N2H4* on Mo(321) | detailed balance with unit sticking on r2SCAN+rVV10//rev-vdW-DF2 (remark: the same calculation in rev-vdW-DF2 missed its lab check on binding energies) | desorption rate constant at 200 °C, log10(k/s⁻¹): -4.2 | desorption rate constant at 300 °C, log10(k/s⁻¹): -0.6 | desorption rate constant at 400 °C, log10(k/s⁻¹): 1.9
CH3CHCH2 adsorbed on the Mo/N-terminated (001) surface of β-Mo2N | detailed balance with unit sticking on r2SCAN+rVV10//rev-vdW-DF2 (remark: the same calculation in rev-vdW-DF2 missed its lab check on binding energies) | desorption rate constant at 200 °C, log10(k/s⁻¹): -0.3 | desorption rate constant at 300 °C, log10(k/s⁻¹): 2.9 | desorption rate constant at 400 °C, log10(k/s⁻¹): 5.2
AlHI2 adsorbate on Al-terminated γ-TiAl (110) | detailed balance with unit sticking on r2SCAN+rVV10//rev-vdW-DF2 (remark: the same calculation in rev-vdW-DF2 missed its lab check on binding energies; the slab's lower magnetic state isn't used) | desorption rate constant at 200 °C, log10(k/s⁻¹): -8.2 | desorption rate constant at 300 °C, log10(k/s⁻¹): -3.7 | desorption rate constant at 400 °C, log10(k/s⁻¹): -0.6
cyclo[CH(CH(CH3)2)CH2CH2CH(CH3)CH2CH2] adsorbed on Ru(10-11) | detailed balance with unit sticking on rev-vdW-DF2 (remark: this method missed its lab check on binding energies) | desorption rate constant at 200 °C, log10(k/s⁻¹): 3.3 | desorption rate constant at 300 °C, log10(k/s⁻¹): 5.7 | desorption rate constant at 400 °C, log10(k/s⁻¹): 7.4
AlH3 adspecies on the Al termination of Al3Ta(110) | detailed balance with unit sticking on RPBE//rev-vdW-DF2 (remark: the same calculation in rev-vdW-DF2 missed its lab check on binding energies) | desorption rate constant at 200 °C, log10(k/s⁻¹): -1.3 | desorption rate constant at 300 °C, log10(k/s⁻¹): 1.8 | desorption rate constant at 400 °C, log10(k/s⁻¹): 4.0
Rh(Me-amd)(CO)2 adsorbed on Si-terminated MnP-type RhSi(011) (axes b < a < c), Me-amd: N,N'-dimethylacetamidinate | detailed balance with unit sticking on r2SCAN+rVV10//rev-vdW-DF2 (remark: the same calculation in rev-vdW-DF2 missed its lab check on binding energies; some starts fell apart, so it may be short-lived) | desorption rate constant at 200 °C, log10(k/s⁻¹): -21.9 | desorption rate constant at 300 °C, log10(k/s⁻¹): -14.6 | desorption rate constant at 400 °C, log10(k/s⁻¹): -9.5
Al(N(CH3)2)3 on Al-terminated RuAl(100) | detailed balance with unit sticking on r2SCAN+rVV10//rev-vdW-DF2 (remark: the same calculation in rev-vdW-DF2 missed its lab check on binding energies) | desorption rate constant at 200 °C, log10(k/s⁻¹): -12.6 | desorption rate constant at 300 °C, log10(k/s⁻¹): -6.9 | desorption rate constant at 400 °C, log10(k/s⁻¹): -3.0
Ti(C6H6)2 adspecies on the Al termination of Al3Ti(110) | detailed balance with unit sticking on optB88-vdW//rev-vdW-DF2 (remark: the same calculation in rev-vdW-DF2 missed its lab check on binding energies) | desorption rate constant at 200 °C, log10(k/s⁻¹): 8.3 | desorption rate constant at 300 °C, log10(k/s⁻¹): 9.7 | desorption rate constant at 400 °C, log10(k/s⁻¹): 10.7
Hhfac adsorbed on Rh(211), Hhfac: hexafluoroacetylacetone (enol) | detailed balance with unit sticking on r2SCAN+rVV10//rev-vdW-DF2 (remark: the same calculation in rev-vdW-DF2 missed its lab check on binding energies; the slab's lower magnetic state isn't used) | desorption rate constant at 200 °C, log10(k/s⁻¹): -10.2 | desorption rate constant at 300 °C, log10(k/s⁻¹): -5.1 | desorption rate constant at 400 °C, log10(k/s⁻¹): -1.6
MoO2Cl2 adsorbed on tetragonal MoSi2(110) with mixed Mo/Si termination | detailed balance with unit sticking on r2SCAN+rVV10//rev-vdW-DF2 (remark: the same calculation in rev-vdW-DF2 missed its lab check on binding energies) | desorption rate constant at 200 °C, log10(k/s⁻¹): -22.6 | desorption rate constant at 300 °C, log10(k/s⁻¹): -15.4 | desorption rate constant at 400 °C, log10(k/s⁻¹): -10.4
adsorbed SiI3OC(CH3)(CHC(CH3)(O)) on CoSi(100) with Co/Si termination | detailed balance with unit sticking on rev-vdW-DF2 (remark: this method missed its lab check on binding energies; a lower, chelated state may have been missed) | desorption rate constant at 200 °C, log10(k/s⁻¹): -9.3 | desorption rate constant at 300 °C, log10(k/s⁻¹): -4.1 | desorption rate constant at 400 °C, log10(k/s⁻¹): -0.6
Al(C2H5)Br2 adsorbed on Al/Sc-terminated Al3Sc(111) | detailed balance with unit sticking on r2SCAN+rVV10//rev-vdW-DF2 (remark: the same calculation in rev-vdW-DF2 missed its lab check on binding energies; some starts fell apart, so it may be short-lived) | desorption rate constant at 200 °C, log10(k/s⁻¹): -4.4 | desorption rate constant at 300 °C, log10(k/s⁻¹): -0.7 | desorption rate constant at 400 °C, log10(k/s⁻¹): 1.9
AlHCl2* on Ni(111) | detailed balance with unit sticking on optB88-vdW//rev-vdW-DF2 (remark: the same calculation in rev-vdW-DF2 missed its lab check on binding energies; some starts fell apart, so it may be short-lived) | desorption rate constant at 200 °C, log10(k/s⁻¹): -1.3 | desorption rate constant at 300 °C, log10(k/s⁻¹): 1.7 | desorption rate constant at 400 °C, log10(k/s⁻¹): 3.8
Si-terminated TaSi2(10-12) with an adsorbed I atom | detailed balance with unit sticking on optB88-vdW//rev-vdW-DF2 (remark: the same calculation in rev-vdW-DF2 missed its lab check on binding energies; the surface itself rearranges) | desorption rate constant at 200 °C, log10(k/s⁻¹): -14.6 | desorption rate constant at 300 °C, log10(k/s⁻¹): -9.6 | desorption rate constant at 400 °C, log10(k/s⁻¹): -6.0
WCl6 adsorbed on Si-terminated tetragonal WSi2(112) | detailed balance with unit sticking on RPBE//rev-vdW-DF2 (remark: the same calculation in rev-vdW-DF2 missed its lab check on binding energies; some starts fell apart, so it may be short-lived) | desorption rate constant at 200 °C, log10(k/s⁻¹): 2.7 | desorption rate constant at 300 °C, log10(k/s⁻¹): 4.9 | desorption rate constant at 400 °C, log10(k/s⁻¹): 6.4
Al(C2H5)F2 on the Al/Ni-terminated (110) surface of NiAl | detailed balance with unit sticking on optB88-vdW//rev-vdW-DF2 (remark: the same calculation in rev-vdW-DF2 missed its lab check on binding energies) | desorption rate constant at 200 °C, log10(k/s⁻¹): -1.6 | desorption rate constant at 300 °C, log10(k/s⁻¹): 1.8 | desorption rate constant at 400 °C, log10(k/s⁻¹): 4.1